First-principles data

Sc6As2PSb2Bi (C2/m) was studied in DFT-r2SCAN, where its mean separation ⟨d⟩ between arsenic and its 6 closest neighbors equals 2.758 angstrom and its mean separation ⟨d⟩ between phosphorus and its 6 closest neighbors equals 2.707 angstrom. A neutral vacant S site (VS) (next to 4 Cd) in Cd2Zn2S3Se (No. 160) (32-atom cell) was studied in DFT-PBEsol, where its calculated largest eigenvalue gap in the neighborhood of the Fermi level equals 1.147 eV and its calculated energy of the lowest unoccupied state relative to the highest occupied state equals 1.147 eV. The (001) surface of AuAlS2 (C2/c) (8.8 Å film) was studied in HSE12s, where its IP equals 6.40 eV. KNaCa2Br6 (R3) was studied in DFT-PBEsol, where its calculated bandgap equals 4.51 eV. A neutral vacant Ag site (VAg) in Pd2AgCu5 (No. 139) (32-atom cell) was studied in DFT-r2SCAN, where its N(E) within ~0.4 eV of E_F equals 0.338 states/eV per atom. Ni2Cu3Al2In3 (No. 8) was studied in DFT-r2SCAN, where its atomic volume equals 15.3 Å³/atom. A neutral vacant Fe site (VFe) (site 2 of 2) in KFeSSe (No. 3) (48-atom cell) was studied in DFT (LDA), where its net μ_spin per cell equals 4 Bohr magnetons and its maximum atom-resolved spin moment equals 3.136 Bohr magnetons. Mn6Co5Ni (Immm) was studied in r²SCAN+rVV10, where its N(E) within ~0.4 eV of E_F equals 0.686 states/eV per atom, its spin polarization near E_F equals 73.28 % and its maximum atom-resolved spin moment equals 3.204 Bohr magnetons. Within DFT-HSE06, the (010) surface plane of Cs2PdBi2 (No. 63) (15.1 Å film) is found to have a conduction band minimum below the vacuum level of 1.66 eV. Within MS0, a Pt-on-Pd substitution (PtPd) in B2 PdAl (1 in 16) is found to have a N(E) within ~0.4 eV of E_F of 0.328 states/eV per atom. Within rVV10, an As-on-Se substitution (As_Se) (site 8 of 9) in VPt4SSe9 (No. 156) (1 in 27) (remark: doubtful: the cells may differ in a second way, such as a distortion that only some of them made, so their differences needn't come from the stated change) is found to have a substitutional energy of 0.40 eV. Within vdW-DF2, ZrInN2 (P4/nmm) is found to have a N(E) within ~0.4 eV of E_F of 0.197 states/eV per atom.